{"compound": "simple cubic Bi", "space_group": "Pm-3m", "method": "MACE-MPA-0 (machine-learned potential)", "GH [GPa]": 14.28, "Young's modulus (Voigt–Reuss–Hill average) [GPa]": 38.41, "C11 [GPa]": 111.9, "C12 [GPa]": 5.91, "C44 [GPa]": 3.35, "experiment": "Bi (R-3m): shear modulus 12 GPa, Young's modulus 31.7 GPa (298 K)"}